MACE-MPA-0 (machine-learned potential) run on orthorhombic CrMoPd2Pt2 (Pmm2, orthorhombic) finished: shear modulus (Hill average) = 90.70 GPa, Young's modulus (Hill average) = 236.6 GPa, highest zone-centre vibration of the computed cell = 196.2 cm⁻¹, Poisson's ratio (Hill average) = 0.304, longitudinal speed of sound in a polycrystal = 4.846 km/s, transverse speed of sound in a polycrystal = 2.570 km/s
PET-OMAD-S (machine-learned potential) run on orthorhombic Al5Ge4InRh2Y6 (Amm2, orthorhombic) finished: shear modulus (Hill average) = 61.73 GPa, Young's modulus (Hill average) = 150.9 GPa, highest zone-centre vibration of the computed cell = 342.2 cm⁻¹, energy of mixing from Y3RhAl3Ge2 and Y3RhIn3Ge2 in the P-62m structure = 1.325 meV/atom, Poisson's ratio (Hill average) = 0.222, longitudinal speed of sound in a polycrystal = 5.349 km/s